Simulation summary

With SCAN+rVV10, we obtain for cubic GeSi3 in Fm-3m, no. 225 a formation energy of 0.65 eV per atom.
With MACE-MPA-0 (machine-learned potential), we obtain for tetragonal CdPb6Se7 in I4/mmm, no. 139 (biaxially strained by -0.5% in the (110) plane) an energy relative to the unstrained cell of 0.495 meV/atom and a mean in-plane stress, positive in tension of -0.545 GPa.
Calculations on orthorhombic CoHf2Sn3 in Cmmm, no. 65 with GGA-PBEsol yield a calculated band gap of 0.00 eV.
Calculations on Ga3AlSb4 in Amm2 (+2.4% uniaxial strain along [001], other dimensions held) with GGA-PBEsol yield an energy relative to the unstrained cell of 4.080 meV/atom and a uniaxial stress, positive in tension of 1.807 GPa.
Calculations on tetragonal HgNi2Pt8Zn in I4/mmm, no. 139 with SevenNet-0 (machine-learned potential) yield a bulk modulus of 168 GPa.
With GGA-PBEsol, we obtain for tetragonal Fe3V in I4/mmm, no. 139 (remark: doubtful) a volume of 11.3 Å³ per atom.
Calculations on monoclinic O6SiTi2 in C2, no. 5 with GGA-PBEsol yield a transverse speed of sound in a polycrystal of 2.707 km/s and an elastic Debye temperature of 340.6 K.
Calculations on tetragonal Cu2FeZn4 in I4/mmm, no. 139 with r²SCAN yield a density of states within about 0.2 eV of the Fermi level of 0.482 states/eV per atom, a spin polarisation near the Fermi level of -34.32 % and a largest spin moment on one atom of 2.672 μB.
With GGA-PBEsol, we obtain for cubic SrTiO3 in Pm-3m (+3.38% shear strain between [110] and [001]) an energy relative to the unstrained cell of 4.842 meV/atom and a shear stress of 3.868 GPa.
Calculations on rhombohedral AsCdInS in R3m, no. 160 with GGA-PBEsol yield an elastic constant C44 of 18.92 GPa, a Poisson's ratio (Hill average) of 0.328, a longitudinal speed of sound in a polycrystal of 4.077 km/s, a transverse speed of sound in a polycrystal of 2.061 km/s and an elastic Debye temperature of 230.7 K.
With r²SCAN, we obtain for BaLi3 in Pmmm a density of states within about 0.2 eV of the Fermi level of 0.656 states/eV per atom, a mean Fermi velocity of 4.248 10⁵ m/s, a shear modulus (Hill average) of 7.12 GPa, a Young's modulus (Hill average) of 17.33 GPa, a Drude plasma energy (mean over directions) of 3.640 eV and a resistivity times mean free path, ρλ (mean over directions) of 19.27 10⁻¹⁶ Ω m².
Calculations on cubic MgRu4Zr in F-43m, no. 216 ((001)-plane biaxial strain: +3%, cell clamped out of plane) with HSE yield a density of states within about 0.2 eV of the Fermi level of 0.664 states/eV per atom, an energy relative to the unstrained cell of 36.82 meV/atom and a mean in-plane stress, positive in tension of 11.68 GPa.
With HSE, we obtain for monoclinic Ba2CuNiO4 in C2/m, no. 12 (biaxially strained by -1% in the (001) plane) a lattice constant a of 9.078 Å, a lattice constant b of 5.772 Å, a lattice constant c of 4.817 Å, a density of 6.065 g/cm³, a mean distance to the nearest neighbour of 2.086 Å and a shortest distance from Cu to its first shell of neighbours of 1.950 Å.
With r²SCAN, we obtain for hexagonal CSiTi2 in P63/mmc, no. 194 a formation energy of -0.90 eV per atom.
With r²SCAN, we obtain for trigonal C2MoSi2Ta3 in P3m1, no. 156 a volume of 13.5 Å³ per atom.
Calculations on TiTa2V3N6 in P3m1 with GGA-PBEsol (remark: doubtful) yield a resistivity at 300 K of 36.7 μΩ cm.